Formula & Space group & Theory & Remark & Result \\
\hline
KBa$_{12}$Sr$_3$Ir$_8$Ta$_8$O$_{48}$ & F$\bar{4}$3m & DFT-PBEsol & - & net moment 0.00 μB per atom \\
NaBi$_4$S$_7$ & P$\bar{3}$m1 & r²SCAN+rVV10 & the magnetic order is undecided & net moment 0.06 μB per atom \\
V6CoSi & Pm-3 & DFT-r2SCAN & - & density 6.49 g/cm³; energy above competing phases 30 meV/atom; cohesive energy 4.98 eV/atom; states at Fermi level 1.28 per eV per atom \\
Bi$_2$HfS$_5$ & Pnma & DFT-HSE06 & - & calculated least direct gap 1.76 eV; calculated band gap with spin-orbit coupling 1.04 eV \\